DFT results

YSe5 (Cmcm) was studied in r2SCAN, intrinsic part, bands filled at 300 K, where its SHC for spin along the spin-current direction (r2SCAN) equals 121 ħ/e S/cm and its σ_SH (r2SCAN) equals 93 ħ/e S/cm.